First-principles data

## BuSH adsorbed on α-cristobalite SiO2(101) with 4.9 single silanols per nm², associative (non-dissociative) adsorption at 0.61 nm⁻²
r2SCAN+rVV10 results
remark: this method missed its lab check
adsorbate binding energy Eb (more negative = stronger binding): -0.72 eV